First-principles data

crystal; space group; case; theory; remark; surface energy γ [J/m²]; measured
SrH2; Fm-3m; (110) surface, 8.3 Å film; PET-MAD-S 1.6 (machine-learned potential); -; 0.6; -
Hf2Ga (101) surface; No. 140; film 4.2 angstroms in thickness; PBE; -; 1.8; -
TaNbN2; P-3m1; (10-10) surface, 7.5 Å film; MACE-MPA-0 (machine-learned potential); -; 2.0; -
wurtzite AlP (11-20) surface; -; film 7.7 angstroms in thickness; PBEsol; -; 0.9; -
CdZnSSe; P3m1; (11-20) surface, 4.1 Å film; PBE; -; 0.2; -
rock-salt BaS (001) surface; No. 225; film 16.1 angstroms in thickness; PET-MAD-S 1.6 (machine-learned potential); -; 0.4; -
Zn4SSeTe2 (11-20) surface; No. 156; film 8.2 angstroms in thickness; PBEsol; -; 0.2; -
β-Co (111) surface; -; film 6.0 angstroms in thickness; PBEsol; -; 2.5; Co (Fm-3m): mean surface energy 2.282 J/m² (high temperature, near melting point)
ZrTiN; Pmn21; (100) surface, 7.9 Å film; r2SCAN; doubtful: it includes the strain energy of another functional's geometry; 2.4; -
NiAl3 (11-20) surface; No. 166; film 4.2 angstroms in thickness; vdW-DF-cx; doubtful: it includes the strain energy of another functional's geometry; 1.6; -
rutile GeO2 (100) surface; -; film 4.5 angstroms in thickness; WC; doubtful: it includes the strain energy of another functional's geometry; 1.0; -
chalcopyrite CuInTe2 (110) surface; -; film 8.9 angstroms in thickness; PBEsol+D3; -; 0.6; -
NaTl-type LiZn (111) surface; -; film 7.1 angstroms in thickness; revPBE; doubtful: it includes the strain energy of another functional's geometry; 0.9; -
Nb3Al8; C2/m; (110) surface, 7.1 Å film; PET-OMat-S (machine-learned potential); -; 1.9; -
TaSnS2 (11-20) surface; No. 194; film 4.9 angstroms in thickness; r2SCAN+rVV10; doubtful: it includes the strain energy of another functional's geometry; 1.3; -
FePd; P-6m2; (11-20) surface, 5.4 Å film; PBE; -; 1.6; -
matlockite-type BaFI (100) surface; -; film 9.2 angstroms in thickness; PET-MAD-S 1.6 (machine-learned potential); -; 0.4; -
delta-Ni2Al3 (0001) surface; No. 164; film 9.8 angstroms in thickness; LDA; -; 1.9; -
cotunnite-type ThS2 (001) surface; -; film 12.8 angstroms in thickness; PET-MAD-S 1.6 (machine-learned potential); -; 0.8; -
In2GaAs3 (100) surface; No. 119; film 4.2 angstroms in thickness; PBE+D3(BJ); doubtful: it includes the strain energy of another functional's geometry; 0.6; -
fcc In (001) surface; -; film 16.8 angstroms in thickness; PBE; -; 0.3; In (I4/mmm): mean surface energy 0.6 J/m²
rock-salt InN; Fm-3m; (110) surface, 8.2 Å film; revPBE+D3(BJ); doubtful: it includes the strain energy of another functional's geometry; 2.1; -
In2Sb2SeTe5 (010) surface; No. 8; film 4.3 angstroms in thickness; PBE; -; 0.1; -
SrB6; Pm-3m; (110) surface, 14.8 Å film; SCAN; doubtful: it includes the strain energy of another functional's geometry; 3.1; -